* Hf0.5Zr0.5O2 in the tetragonal P42/nmc phase with S at an anion-site fraction of 6.25%, cell and ions relaxed to zero stress, single Hf16Zr16O60S4 SQS cell: HSE06 on r²SCAN+rVV10 geometries (remark: the same calculation in r2SCAN+rVV10 missed its lab check; the tetragonal cell is distorted, and is tetragonal only on average) ΔE vs. Pca2_1 40.2 meV per formula unit
* monoclinic HfO2, space group P21/c, with Mg on 6.25% and W on 6.25% of cation sites, cell and ions relaxed to zero stress, single Hf28Mg2W2O64 SQS cell: PBEsol (remark: not checked against measurements) ΔE vs. Pca2_1 -54.5 meV per formula unit